Computed values

bare RuAl(110), surface Al atom (bonded to 6 Ru and 4 Al, and to W of the adsorbate; 0.1 Å below the adsorbate-free surface's top heavy atom; one of 2 alike) beside reacted WCl6 (split into Cl4W (on Al and Ru) and 2 × Cl (on Al and Ru)), coverage 1.00 per nm² by r2SCAN+rVV10 (remark: other products may be lower) → smallest bond length d(Al–Ru) 2.52 angstrom, largest bonded Al–Ru distance 2.63 angstrom, min. Al-Al bond distance 2.91 angstrom, max. Al-Al bond distance 2.99 angstrom, interatomic distance of the Al-W bond (substrate to adsorbate) 3.03 angstrom